DFT results

Crystal; Symmetry; System; Functional; Result
In2Te3; -; 2D sheet; LDA; electronic density of states near the Fermi level (within about 0.2 eV) 0.429 states/eV per atom
WMoIrCoCu4; #38; biaxially strained by +0.5% in the (001) plane; r2SCAN; "electronic density of states near the Fermi level (within about 0.2 eV) 0.871 states/eV per atom; E_strained − E_unstrained 0.587 meV/atom; mean biaxial stress (tension positive) 1.579 GPa"